First-principles data

According to GGA-PBE, Ge₂O₈SiW (Immm) has an electronic DOS in a window of about ±0.4 eV centered on the Fermi energy of 0.231 states/eV per atom.